Computed values

Ir9RuNb2 (P4/mmm), neutral missing Nb atom (VNb), 48-site supercell, all Δμ = 0 relative to the elemental phases by MACE-MPA-0 (machine-learned potential) → energy of formation 3.76 eV
ZrMo3S5Te3 (P3m1), neutral S interstitial, 36-atom cell, from the pure elements by rVV10 (remark: doubtful: the cells may differ in a second way, such as a distortion that only some of them made, so their differences needn't come from the stated change) → energy of formation -0.19 eV
InMg7 (C2/m), neutral In-on-Mg antisite (InMg) (next to 12 Mg), 32-atom supercell, In-rich conditions by r2SCAN+SOC (remark: doubtful: it includes the strain energy of another functional's geometry) → energy of formation -0.46 eV
Zn3Pd4Mg (P4/mmm), neutral Pd-on-Zn antisite (PdZn) (site 2 of 3), 32-site supercell, all Δμ = 0 relative to the elemental phases by DFT (PBEsol) → energy of formation 0.31 eV
Mg14YMn (P-6m2), neutral Y-on-Mg antisite (next to 10 Mg, 1 Mn and 1 Y), 32-atom cell, from the pure elements by hybrid DFT (HSE06) (remark: doubtful: it includes the strain energy of another functional's geometry) → energy of formation 0.06 eV
NiPt4Sr2Ge3 (P-4m2), neutral Ni-on-Pt antisite (NiPt) (site 3 of 3), 30-site supercell, all Δμ = 0 relative to the elemental phases by MACE-MPA-0 (machine-learned potential) → energy of formation 0.73 eV
Sn3Ge2Si3 (Pmm2), neutral Cu interstitial, 32-atom cell, from the pure elements by DFT (PBEsol) → energy of formation 1.20 eV
CuCsBr3 (C222_1), neutral missing Cu atom (VCu), 40-site supercell, all Δμ = 0 relative to the elemental phases by DFT (r2SCAN) (remark: doubtful: the cells may be in different spin or electronic states, so their differences needn't come from the stated change) → energy of formation 1.37 eV
SnGa3Au4Ca2 (P-4m2), neutral missing Ca atom (VCa), 30-site supercell, all Δμ = 0 relative to the elemental phases by r2SCAN+SOC → energy of formation 3.28 eV
Ti2Cl3Br3 (P-62m), neutral missing Br atom (VBr), 24-site supercell, all Δμ = 0 relative to the elemental phases by optB88-vdW → energy of formation 3.23 eV
GaAl3PAs3 (P3m1), neutral Al vacancy (next to 4 As), 32-atom cell, from the pure elements by DFT (LDA) (remark: doubtful: it includes the strain energy of another functional's geometry) → energy of formation 3.99 eV
NbTaC2 (P-1), neutral missing Ta atom (VTa) (site 2 of 2), 32-site supercell, all Δμ = 0 relative to the elemental phases by PET-OMat-S (machine-learned potential) → energy of formation 4.08 eV
Ba4SbSe2Br (I4/mmm), neutral missing Ba atom (VBa) (next to 2 Br, 2 Sb and 2 Se), 32-site supercell, all Δμ = 0 relative to the elemental phases by PET-OMat-S+D3(BJ) (machine-learned potential) → energy of formation 3.92 eV
Zn3PdY3Si2 (P31m), neutral missing Zn atom (VZn), 27-site supercell, all Δμ = 0 relative to the elemental phases by hybrid DFT (HSE06) (remark: doubtful: it includes the strain energy of another functional's geometry) → energy of formation 1.74 eV
Co2Fe (P4/mmm), neutral missing Co atom (VCo) (next to 8 Fe), 24-atom supercell, Fe-rich conditions by DFT (PBEsol) → energy of formation 1.79 eV
Cr5CsSe8 (C2/m), neutral interstitial Cr (Cr_i), 28-site supercell, all Δμ = 0 relative to the elemental phases by SevenNet-0 (machine-learned potential) → energy of formation 0.82 eV
Hg4Se3Te (Pmn2_1), neutral missing Hg atom (VHg) (site 1 of 3), 32-site supercell, all Δμ = 0 relative to the elemental phases by AM05 (remark: doubtful: it includes the strain energy of another functional's geometry) → energy of formation 2.07 eV
Lu5Ga3O (Fmmm), neutral Ga vacancy (14-fold site), 36-atom cell, from the pure elements by rev-vdW-DF2 (remark: doubtful: it includes the strain energy of another functional's geometry) → energy of formation 3.30 eV
Zn4Mg2S3Se3 (Cm), neutral S-on-Se antisite (SSe) (next to 4 Zn), 48-site supercell, all Δμ = 0 relative to the elemental phases by DFT (LDA) (remark: doubtful: it includes the strain energy of another functional's geometry) → energy of formation -0.31 eV
In2Ga3As4Sb (Cm), neutral Cu interstitial, 30-atom cell, from the pure elements by DFT (r2SCAN) → energy of formation 1.85 eV
In6P2As3Sb (P-4m2), neutral missing In atom (VIn) (site 2 of 3), 24-site supercell, all Δμ = 0 relative to the elemental phases by DFT (LDA) (remark: doubtful: it includes the strain energy of another functional's geometry) → energy of formation 2.50 eV
Ba4SrSn3O12 (Im-3m), neutral H interstitial, 40-atom cell, from the pure elements by DFT (r2SCAN) → energy of formation -1.61 eV
Sr11Ca (P4/mmm), neutral Sr vacancy (site 2 of 5), 24-atom cell, Sr-rich by SevenNet-l3i5 (machine-learned potential) → energy of formation 0.25 eV
LiTiNO (Pmmn), neutral Ti-on-Li antisite, 32-atom cell, from the pure elements by DFT (PBEsol) → energy of formation -1.56 eV
GaIn5As4Sb2 (Pmm2), neutral missing In atom (VIn) (site 4 of 5), 24-site supercell, all Δμ = 0 relative to the elemental phases by DFT (PBEsol) → energy of formation 2.19 eV
In4PAs2Sb (P-42m), neutral Sb-on-P antisite, 32-atom cell, from the pure elements by DFT (PBEsol) → energy of formation 0.23 eV
Ti3Ta5C8 (C222), neutral Ti-on-Ta antisite (TiTa) (site 2 of 4), 32-site supercell, all Δμ = 0 relative to the elemental phases by PET-MAD-S 1.6 (machine-learned potential) → energy of formation -0.75 eV
SrKBrI2 (Cmcm), neutral missing I atom (VI), 30-site supercell, all Δμ = 0 relative to the elemental phases by DFT (PBEsol) → energy of formation 3.70 eV
Fe3LaBa2O9 (P-3m1), neutral missing O atom (VO) (site 1 of 2), 45-site supercell, all Δμ = 0 relative to the elemental phases by DFT (PBEsol) → energy of formation 2.44 eV
W2Nb5 (I4/mmm), neutral missing Nb atom (VNb) (site 1 of 3), 35-atom supercell, W-rich conditions by r2SCAN+SOC (remark: doubtful: it includes the strain energy of another functional's geometry) → energy of formation 2.99 eV
Hg2K2SO3Cl4 (P2_1/m), neutral missing O atom (VO) (2-fold site), 24-site supercell, all Δμ = 0 relative to the elemental phases by DFT (LDA) → energy of formation 2.73 eV
Co4ZrHf3 (R-3m), neutral missing Hf atom (VHf) (site 1 of 2), 32-site supercell, all Δμ = 0 relative to the elemental phases by TM (remark: doubtful: it includes the strain energy of another functional's geometry) → energy of formation 3.59 eV